DFT results

GeO4Si [No. 1], under 4 GPa pressure | HSE06 | computed energy gap 6.58 eV
AlTi [No. 221], in the FeAl lattice | HSE06 | computed energy gap 0.00 eV [observed: unstrained AlTi (phase not stated): band gap 0 eV (metallic, no gap)]